First-principles data

RPBE predicts that the (110) surface of InBi [F-43m] (remark: on (110), C next to In, O to Bi and In) has a RPBE energy barrier for dissociative chemisorption of CO2(g) of 2.082 eV and a DFT-RPBE transition state energy for dissociative chemisorption of CO2 of 2.08 eV. HSE gives gamma-cupric molybdate a calculated smallest direct gap of 3.54 eV, a crystal density of 4.72 g/cc and an energy above the lowest-energy combination of other phases of 33 meV atom⁻¹.